Calculated properties

Compound, Symmetry, Case, Theory, Result
Ba3Ti2SnO9, Cmmm, -2.4% uniaxial strain along [100], r²SCAN, mean atomic volume 13.0 Å^3/atom
Pt2GeSi, P21/m, +1.12% shear strain between [010] and [001], GGA-PBE, "near-Fermi-level density of states (DOS, window half-width ≈ 0.2 eV) 0.265 states/eV per atom; strain energy per atom 0.465 meV/atom; shear stress component 0.814 GPa"
rhombohedral Mg3FeAlO6, R3m, -, r²SCAN, magnetization M 0.00 μB per atom
PtCuAl4, Cmmm, at 9 GPa, r²SCAN, "near-Fermi-level density of states (DOS, window half-width ≈ 0.2 eV) 0.304 states/eV per atom"
W2Ta3, Fmmm, -1% uniaxial strain along [100], r2SCAN+D3(BJ), "near-Fermi-level density of states (DOS, window half-width ≈ 0.2 eV) 0.830 states/eV per atom"
monoclinic ordered Ge0.75Sn0.25O2, P2/m, -, GGA-PBEsol, frequency of the lowest Γ-point optical mode (negative values denote imaginary frequencies) 132.2 cm-1
CdI2, -, sheet, r²SCAN, theoretical bandgap 2.93 eV
LiBSe2, P3m1, -, PET-OMAD-S (machine-learned potential), formation enthalpy -0.31 eV per atom